Simulation summary

Formula & Symmetry & System & Theory & Remark & Result \\
\hline
CsAgO & I4/mmm, No. 139 & in the unit cell of CsAuO & DFT (r2SCAN) & - & polycrystalline shear modulus in the Voigt-Reuss-Hill approximation 9.32 GPa; modulus of elasticity (Hill average) 24.89 GPa; single-crystal elastic constant C11 41.95 GPa; single-crystal elastic constant C12 18.24 GPa; single-crystal elastic constant C13 14.77 GPa \\
Hf5MoNi4 & P4/mmm, No. 123 & in the unit cell of Hf5MoRu4 & DFT (r2SCAN) & - & average nearest-neighbor distance ⟨dNN⟩ 2.795 Å; mean distance between the nickel site and the 8 closest atoms 2.805 Å \\
NiIrPt4Al8 & P2/m, No. 10 & - & optPBE-vdW & - & V/N 15.4 A^3/atom \\
TaTiPt10 & Pmmm, No. 47 & - & SevenNet-0 (machine-learned potential) & without LO-TO splitting & highest-frequency Γ mode without LO–TO splitting 167 cm^-1 \\